Calculated properties

MACE-MPA-0 (machine-learned potential) predicts that cubic In2O4Sr (Fd-3m) has a heat of formation of -2.11 eV atom⁻¹.